{"formula": "K3Ti2O4F3", "sg": "Fmm2", "xc": "r2SCAN+rVV10", "enthalpy of formation [eV atom⁻¹]": -3.14}